Calculated properties

| formula | symmetry | functional | result |
|---|---|---|---|
| LaMg6Zn6 | Immm | r²SCAN | Im ε_inter at ħω = 3 eV 12; Im ε_inter at ħω = 5 eV 3.2 |
| Ni3InSn5 | P6/mmm | r²SCAN | Im ε_inter at ħω = 3 eV 17; Im ε_inter at ħω = 5 eV 5.9 |
| monoclinic Bi2 Mg8 Sn1 | C2/m | r²SCAN | Im ε_inter at ħω = 3 eV 13; Im ε_inter at ħω = 5 eV 2.9 |
| NiPd4AlP | P4/mmm | r²SCAN | Im ε_inter at ħω = 3 eV 10; Im ε_inter at ħω = 5 eV 6.0 |
| Pd5Sb | Cmmm | r²SCAN | Im ε_inter at ħω = 0.5 eV 87; Im ε_inter at ħω = 0.75 eV 46; Im ε_inter at ħω = 1 eV 48; Im ε_inter at ħω = 1.25 eV 38; Im ε_inter at ħω = 1.5 eV 28; Im ε_inter at ħω = 2 eV 20 |
| ScRuRhSi2 | I-4m2 | r²SCAN | Im ε_inter at ħω = 3 eV 12; Im ε_inter at ħω = 5 eV 8.8 |
| tetragonal Ca1 Co1 N1 P1 | P4/nmm | r²SCAN | Im ε_inter at ħω = 0.5 eV 6.7; Im ε_inter at ħω = 0.75 eV 7.0; Im ε_inter at ħω = 1 eV 7.2; Im ε_inter at ħω = 1.25 eV 6.4; Im ε_inter at ħω = 1.5 eV 4.3; Im ε_inter at ħω = 2 eV 3.9 |
| Y2ScRhPd2Sn3 | Amm2 | r²SCAN | Im ε_inter at ħω = 3 eV 17; Im ε_inter at ħω = 5 eV 8.1 |
| hexagonal Al12 La2 Pt7 | P-6 | r²SCAN | Im ε_inter at ħω = 0.5 eV 68; Im ε_inter at ħω = 0.75 eV 48; Im ε_inter at ħω = 1 eV 45; Im ε_inter at ħω = 1.25 eV 28; Im ε_inter at ħω = 1.5 eV 22; Im ε_inter at ħω = 2 eV 16 |
| tetragonal Ag3 Ba1 La2 | P4/mmm | r²SCAN | Im ε_inter at ħω = 0.5 eV 52; Im ε_inter at ħω = 0.75 eV 31; Im ε_inter at ħω = 1 eV 20; Im ε_inter at ħω = 1.25 eV 12; Im ε_inter at ħω = 1.5 eV 10; Im ε_inter at ħω = 2 eV 12 |
| tetragonal Al2 Ca1 Zn2 | P4/nmm | r²SCAN | Im ε_inter at ħω = 3 eV 20; Im ε_inter at ħω = 5 eV 4.8 |
| tetragonal Mo3 Pt1 V4 | P4/mmm | r²SCAN | Im ε_inter at ħω = 0.5 eV 104; Im ε_inter at ħω = 0.75 eV 128; Im ε_inter at ħω = 1 eV 80; Im ε_inter at ħω = 1.25 eV 50; Im ε_inter at ħω = 1.5 eV 43; Im ε_inter at ħω = 2 eV 29 |